ordered Ba0.5Sr0.5Rh3Zn2 in P6/mmm, no. 191 / DFT (PBEsol) / compression modulus 128 GPa
IrInO4 in P21/c, (001) surface, 10.5 Å film / DFT (PBEsol) / N(E) within ~0.2 eV of E_F 0.452 states/eV per atom
AlBa3N3 in P63/m, no. 176, (0001) surface, 11.1-Å-thick slab / HSE06 hybrid DFT (remark: doubtful: it includes the strain energy of another functional's geometry) / E_surf 0.4 J/m^2
Ir3W, film, in (100) orientation,, film thickness ca. 9 Å, {0001} surface in the underlying hexagonal setting, Ni substitution at the outermost Ir positions / DFT (PBEsol) / N(E) within ~0.2 eV of E_F 0.905 states/eV per atom